Calculated properties

With hybrid DFT (HSE06), we obtain for an Os substitutional in diamond (carbon) (charge -1, spin 1/2, about C3v symmetry, nucleus: C with 4 C at 1.51 to 1.55 Å, 3.82 Å from the atom with the most spin, mean of 3 alike) a ¹³C hyperfine tensor eigenvalue with the smallest absolute value of 39.8 MHz, an intermediate-magnitude principal value of the ¹³C hyperfine tensor of 40.2 MHz, a principal ¹³C hyperfine coupling constant of largest magnitude of 46.3 MHz and a core-polarization contribution to the ¹³C isotropic hyperfine coupling constant of -1.33 MHz.
Calculations on the N–S complex (N_C–S_C) in 4H-silicon carbide (#186) (4H polytype, charge 0, spin 1/2, on the hexagonal site of C and the quasi-cubic site of C, about Cs symmetry, nucleus: C with 4 Si at 1.89 to 1.90 Å, 3.56 Å from the atom with the most spin) with hybrid DFT (HSE06) (remark: probably depends on the cell's size) yield a ¹³C hyperfine tensor eigenvalue with the smallest absolute value of 29.9 MHz, an intermediate-magnitude principal value of the ¹³C hyperfine tensor of 29.9 MHz, a principal ¹³C hyperfine coupling constant of largest magnitude of 30.3 MHz and a core-polarization contribution to the ¹³C isotropic hyperfine coupling constant of 0.91 MHz.